Calculated properties

GaN (gallium nitride), lithium substituting for gallium paired with zinc substituting for gallium (LiGa–ZnGa), net spin 2 μB at charge +1 and 1 μB at charge 0 by DD-r2SCAN (remark: such values missed their lab check) → classical (Franck-Condon) emission energy for radiative electron capture at charge +1 1.82 eV, vertical photoionisation energy for hole release from charge state +1 1.87 eV
beta-silicon nitride, phosphorus substituting for silicon paired with a vacancy on the nitrogen sublattice (PSi–VN), on the N site with 3 Si neighbours at a mean 1.74 Å, net spin 0 μB at charge -2 and 1 μB at charge -3 by DD-r2SCAN (remark: a lower electronic state was found; it has rearranged away from the named sites; such values missed their lab check) → classical (Franck-Condon) emission energy for radiative electron capture at charge -2 0.81 eV, vertical photoionization energy for electron emission from charge state -3 3.88 eV, vertical emission energy for radiative hole capture at charge state -3 3.07 eV, vertical photoionisation energy for hole release from charge state -2 6.14 eV
Si (silicon), substitutional indium paired with substitutional tellurium (InSi–TeSi), net spin 0 μB at charge +1 and 1 μB at charge 0 by DD-r2SCAN (remark: depends on the cell's size; such values missed their lab check) → classical (Franck-Condon) emission energy for radiative electron capture at charge +1 0.11 eV, vertical photoionization energy for electron emission from charge state 0 0.18 eV, vertical emission energy for radiative hole capture at charge state 0 0.97 eV, vertical photoionisation energy for hole release from charge state +1 1.04 eV